## 4H-SiC (P63mc), Be on Si's site next to Be on Si's site, 4H polytype, charge -1, spin 1/2, on the hexagonal site of Si and the hexagonal site of Si, about C1 symmetry, nucleus: C with 4 Si at 1.88 to 1.93 Å, 2.96 Å from the atom with the most spin
r2SCAN on HSE06 geometries results
remark: in a test radical the isotropic part was over 25% off the all-electron value
A_iso(¹³C): 16.9 MHz
¹³C anisotropic hyperfine parameter b (A∥ = a + 2b): 7.21 MHz